DFT (PBEsol) run on SiSn7 [P3m1] finished: ΔEf = 0.07 eV atom⁻¹
SevenNet-l3i5 (machine-learned potential) run on stannite Cu2HgSe4Sn [I-42m] finished: ΔEf = -0.28 eV atom⁻¹
SevenNet-l3i5 (machine-learned potential) run on PbCaZr2O6 [P4/mmm] finished: ΔEf = -2.72 eV atom⁻¹
LAK run on HfO9Pb3Ti2 [P4mm] (remark: doubtful: it includes the strain energy of another functional's geometry) finished: ΔEf = -2.76 eV atom⁻¹
DFT (PBEsol) run on FeMnNi9Pt [Amm2] finished: ΔEf = -0.07 eV atom⁻¹
DFT (PBE) run on ScSi4Sn3 [Pm-3m] finished: ΔEf = 0.23 eV atom⁻¹
DFT (PBEsol) run on Ag2S4SnZn [I-4] finished: ΔEf = -0.41 eV atom⁻¹
DFT (r2SCAN) run on rock-salt HfN finished: ΔEf = -1.99 eV atom⁻¹; vs observed: formation enthalpy -88.24 kcal/mol (cubic)
DFT (PBE) run on Au3CuSn4 [P2/m] finished: ΔEf = -0.14 eV atom⁻¹
MACE-MPA-0 (machine-learned potential) run on WMoS3Se [P3m1] (remark: doubtful: it includes the strain energy of another functional's geometry) finished: ΔEf = -0.76 eV atom⁻¹
DFT (PBEsol) run on O4SiSn [P-6m2] finished: ΔEf = -2.05 eV atom⁻¹
DFT (r2SCAN) run on GeI3Tl [R3m] finished: ΔEf = -0.59 eV atom⁻¹
MACE-MPA-0 (machine-learned potential) run on AlAsBiP [P3m1] finished: ΔEf = -0.12 eV atom⁻¹
LAK run on GePd2Ru2Si3 [Pm] (remark: doubtful: it includes the strain energy of another functional's geometry) finished: ΔEf = -0.42 eV atom⁻¹
revTPSS run on AlAs3GaIn [Cm] (remark: doubtful: it includes the strain energy of another functional's geometry) finished: ΔEf = -0.30 eV atom⁻¹
DFT (r2SCAN) run on AsPPbRh [P3m1] finished: ΔEf = -0.07 eV atom⁻¹
vdW-DF-cx run on SiC [P3m1] (remark: doubtful: it includes the strain energy of another functional's geometry) finished: ΔEf = 0.48 eV atom⁻¹; vs observed: SiC (cubic, F-43m): formation enthalpy -66.9 kJ/mol (298 K)
DFT-LDA run on Ge4SSeTe2 [Cm] finished: ΔEf = -0.15 eV atom⁻¹
DFT-LDA run on GeP2Se4 [I-4m2] finished: ΔEf = 0.05 eV atom⁻¹
LAK run on ZrTi2N2O [I4mm] (remark: doubtful: it includes the strain energy of another functional's geometry) finished: ΔEf = -1.98 eV atom⁻¹
DFT (r2SCAN) run on ReTe2 [P-3m1] (remark: doubtful: it includes the strain energy of another functional's geometry) finished: ΔEf = 0.23 eV atom⁻¹
DFT (PBEsol) run on Co2GeSi [P21] finished: ΔEf = -0.49 eV atom⁻¹
RPBE run on NiPd3Si8 [Cmmm] (remark: doubtful: it includes the strain energy of another functional's geometry) finished: ΔEf = -0.15 eV atom⁻¹
DFT (PBE) run on ScBiAl2O6 [P-3m1] (remark: doubtful: it includes the strain energy of another functional's geometry) finished: ΔEf = -2.53 eV atom⁻¹